1. ZrNbN2 (Imma): r2SCAN density 7.745 g/cm³, average nearest-neighbour interatomic distance 2.243 Å, lattice parameter along the a axis 6.368 Å, cell parameter along the b axis 8.993 Å, lattice parameter c 6.354 Å
2. BiRuO$_{3}$ (R3c): optB86b-vdW density of states within about 0.2 eV of the Fermi energy 0.694 states/eV per atom
3. Sc$_{2}$YAlN$_{4}$ (Cm): r2SCAN+D3(BJ)-ATM reciprocal of the direction-averaged inverse hole effective mass 0.500 m₀
4. AgCuAl$_{3}$ (R3m): MACE-MPA-0 (machine-learned potential) arithmetic mean of the Voigt and Reuss shear moduli 28.85 GPa, modulus of elasticity (Hill average) 77.96 GPa, c$_{11}$ 120.5 GPa, c$_{12}$ 70.31 GPa, c$_{13}$ 67.55 GPa, c$_{33}$ 135.2 GPa